Calculated properties

rhombohedral In2B2N2SbAs (space group R3m), superlattice with 1/1 periodicity; PBE+D3(BJ) (remark: doubtful: it includes the strain energy of another functional's geometry); formation enthalpy 0.02 eV atom⁻¹
orthorhombic VHfSiGe (space group Pmm2); MACE-MPA-0 (machine-learned potential) (remark: doubtful: it relaxed to a cell whose proportions differ from the given one's by over 8%); formation enthalpy -0.29 eV atom⁻¹
CoNi3Si8 (space group C2/m); r²SCAN (remark: doubtful: it includes the strain energy of another functional's geometry); formation enthalpy -0.40 eV atom⁻¹
HfIn (space group Pnma); GGA-PBEsol; formation enthalpy -0.05 eV atom⁻¹
trigonal ordered ZnTe0.5Se0.5 (space group P3m1); r²SCAN; formation enthalpy -0.67 eV atom⁻¹
LiCdB2 (space group P-3m1), 2 + 2 superlattice; GGA-PBEsol; formation enthalpy 0.22 eV atom⁻¹
LaCeCu2Sn2 (space group P-6m2), 2 + 2 superlattice; GGA-PBE (remark: doubtful: it includes the strain energy of another functional's geometry); formation enthalpy -0.52 eV atom⁻¹
orthorhombic VHfO4 (space group Cmmm), superlattice with 1/1 periodicity; GGA-PBE (remark: doubtful: it includes the strain energy of another functional's geometry); formation enthalpy -2.89 eV atom⁻¹
tetragonal ordered In0.5Ga0.25Al0.25As (space group P-4m2); r²SCAN; formation enthalpy -0.45 eV atom⁻¹
Pd2GeSi (space group Pmn21); GGA-PBE; formation enthalpy -0.49 eV atom⁻¹
rhombohedral PbHg2GeO6 (space group R32), superlattice with 2/2 periodicity; r²SCAN (remark: doubtful: it includes the strain energy of another functional's geometry); formation enthalpy -0.91 eV atom⁻¹
LaCeBr6 (space group P-6); GGA-PBEsol (remark: doubtful: it includes the strain energy of another functional's geometry); formation enthalpy -2.08 eV atom⁻¹
hexagonal ZrClF (space group P63/mmc); GGA-PBEsol (remark: doubtful: it includes the strain energy of another functional's geometry); formation enthalpy -1.84 eV atom⁻¹
trigonal NiCdS2 (space group P3m1); SevenNet-0 (machine-learned potential); formation enthalpy -0.35 eV atom⁻¹
hexagonal MgPbSe2 (space group P63mc); r²SCAN; formation enthalpy -0.92 eV atom⁻¹
monoclinic tantalum diantimonide (space group C2/m); PET-OMAD-S (machine-learned potential); formation enthalpy -0.19 eV atom⁻¹